Computed values

formula	symmetry	method	second-order elastic constant C46 [GPa]
Mg6In5Sb	P2/m	DFT-r2SCAN	-1.0